DFT results

bcc elemental iron / r2SCAN / magnetization M: 2.7 Bohr magnetons per atom [measured: saturation moment per atom = 2.221 μB (0 K)]
chromium(IV) oxide, thin (001)-oriented layer, about 7 Å thick, with S for the outermost O / WC / magnetization M: 0.7 Bohr magnetons per atom
Fe$_{2}$PtNi (110) in #47, 6.4 Å film / WC / magnetization M: 1.7 Bohr magnetons per atom
MnPtSb in F-43m, (110) surface, 8.8 Å film / r²SCAN+rVV10 / magnetization M: 1.4 Bohr magnetons per atom
Mn$_{2}$SbPSe$_{6}$, 2D form / PBE / magnetization M: 0.8 Bohr magnetons per atom
CrGeTe$_{2}$ (001) in #58, 6.1 Å film / PBEsol / magnetization M: 1.0 Bohr magnetons per atom
MnPtSeS$_{3}$, 2D form / PBE+U / magnetization M: 0.5 Bohr magnetons per atom
TiTaO$_{4}$ (110) in #109, 7.1 Å film / r2SCAN / magnetization M: 0.1 Bohr magnetons per atom
Fe2PtNi9 in P4/mmm / PBE / magnetization M: 1.0 Bohr magnetons per atom
GdVO4 in I41/amd / PBE+U / magnetization M: 1.2 Bohr magnetons per atom
CoFe, thin (110)-oriented layer, about 10 Å thick, with Pd for the outermost Fe / r2SCAN / magnetization M: 1.8 Bohr magnetons per atom
PbMnCl$_{2}$I$_{2}$ in #10 / r2SCAN / magnetization M: 0.8 Bohr magnetons per atom
trigonal iron thiogallate, 2D form, 1 layer / rev-vdW-DF2 / magnetization M: 0.5 Bohr magnetons per atom
Fe$_{2}$CoNi (110) in #123, 4.1 Å film / PBE / magnetization M: 2.1 Bohr magnetons per atom
VCo3 in I4/mmm, (100) surface, 5.2 Å film / rev-vdW-DF2 (remark: doubtful) / magnetization M: 0.5 Bohr magnetons per atom
Fe$_{3}$Co$_{2}$Ir$_{2}$In in #47 / r2SCAN / magnetization M: 1.8 Bohr magnetons per atom